crystal & symmetry & system & functional & remark & result \\
\hline
OsAl & Pm-3m, #221 & isolated 0.21 nm thick (110) slab, number of atomic layers N = 1 & PBEsol on rescaled r2SCAN geometries & this method missed its lab check on elements' work functions; the relaxation wasn't fully converged & electron work function 5.07 eV \\
Ir & Fm-3m, #225 & isolated 3.11 nm thick (111) slab, 14 atomic planes, ordered array of 7.8 F adatoms per nm² on the upper surface & PBEsol on rescaled r2SCAN geometries & this method missed its lab check on elements' work functions & average work function of the top and bottom surfaces 6.47 eV \\
Al$_3$Ir & P6$_3$/mmc, #194 & isolated 1.94 nm thick (10-10) slab, 16-layer slab, Al-terminated on both sides & PBEsol on rescaled r2SCAN geometries & this method missed its lab check on elements' work functions; partly reconstructed from the ideal cut & electron work function 4.28 eV \\
PtAl$_2$ & Fm-3m, #225 & freestanding [110]-oriented nanowire, 0.46 nm in diameter,, Al$_3$Pt per period, 4 atoms in total & r²SCAN & this method missed its lab check on elements' work functions & electron work function 4.20 eV \\
atomic nickel adsorbed as a layer on Al-terminated Ni$_2$Al$_3$(10-11) & - & slab cell with a surface area of 1.21 nm² & rev-vdW-DF2 & - & electron work function at a surface coverage of 8.3 nm⁻² 4.67 eV; mean net charge per adsorbate from Bader analysis, coverage 8.3 per nm² -1.24 e; electron work function at a surface coverage of 10.8 nm⁻² 4.78 eV; mean net charge per adsorbate from Bader analysis, coverage 10.8 per nm² -1.10 e; electron work function at a surface coverage of 12.4 nm⁻² 4.84 eV; mean net charge per adsorbate from Bader analysis, coverage 12.4 per nm² -1.05 e \\
Al3Zr & I4/mmm & free-standing 1.22 nm thick (101) film, D023 structure, 25 atomic layers, both faces Al-terminated and cut 0.49 Å above the next Al layer & PBEsol on rescaled r2SCAN geometries & this method missed its lab check on elements' work functions & electron work function 4.64 eV \\
initially bare Rh(111), after adsorbing 1.3 N per nm² & - & 0.75 nm² cell & r2SCAN+rVV10 & its electronic state is in doubt; r2SCAN+rVV10's magnetism here may be an artefact; this method missed its lab check on level shifts & E$_{vac}$ − E$_F$ 5.36 eV; ΔWF vs. unmodified surface 0.12 eV \\
TaC & Fm-3m, #225 & freestanding [111]-oriented nanowire, 0.43 nm in diameter,, Ta$_5$C$_5$ per period, 10 atoms in total & RPBE on rescaled r2SCAN geometries & this method missed its lab check on elements' work functions; partly reconstructed from the ideal cut; run without spin, though it may be magnetic & electron work function 4.08 eV \\
ScAl & Pm-3m, #221 & isolated 1.19 nm thick (110) slab, number of atomic layers N = 5 & RPBE on rescaled r2SCAN geometries & this method missed its lab check on elements' work functions & electron work function 3.61 eV \\
initially bare Pd(111), after adsorbing 1.3 O per nm² & - & 0.79 nm² cell & RPBE//r2SCAN+rVV10 & its electronic state is in doubt; r2SCAN+rVV10 missed its lab check on level shifts; r2SCAN+rVV10's magnetism here may be an artefact & E$_{vac}$ − E$_F$ 5.18 eV; ΔWF vs. unmodified surface 0.15 eV \\
MoSi$_2$ & I4/mmm, #139 & isolated 1.19 nm thick (101) slab, 12-atomic-layer slab, Si-terminated on both sides, unrelaxed spacing of 0.99 Å to the subsurface Mo layer, ordered H adlayer of 7.4 atoms/nm² on the top surface & r²SCAN & this method missed its lab check on elements' work functions & average work function of the top and bottom surfaces 4.72 eV \\
adlayer of cod on Al/Cu-terminated η2-CuAl(001) (axes b < c < a) & - & 1.23 nm² cell, cod: 1,5-cyclooctadiene & rev-vdW-DF2 & the surface itself rearranges & electron work function at a surface coverage of 3.2 nm⁻² 4.15 eV; mean net charge per adsorbate from Bader analysis, coverage 3.2 per nm² -1.00 e \\